## aminated (001) surface of monoclinic HfO2 with 3.8 bridging NH2 and 3.8 bridging OH groups per nm², surface Hf atom (bonded to 5 O and N, and to Cl of the adsorbate; 1.3 Å below the adsorbate-free surface's top heavy atom; one of 2 alike) beside intact adsorbed HfCl4, 0.95 nm⁻² coverage
HSE06 ΔSCF on r2SCAN+rVV10 geometries results
remark: its lab check passed, but had no case like this; the surface is metastable, as it has a lower form; less sure for a transition metal in a compound
Hf 4f7/2 CLS relative to the substrate component: -0.24 eV